Within DD-PBE0 on HSE06 geometries, a Rh substitutional on Mg (Rh$_{Mg}$) in periclase (magnesia) (charge 0, spin 1/2, about D4h symmetry, nucleus: Mg with 6 O at 2.09 to 2.13 Å, 2.98 Å from the atom with the most spin, mean of 8 alike) (remark: the isotropic part lacks core polarization) is found to have a ²⁵Mg Fermi contact term a$_{iso}$ of 0.47 MHz and an anisotropic ²⁵Mg hyperfine coupling constant b (A∥ = a + 2b) of -0.14 MHz.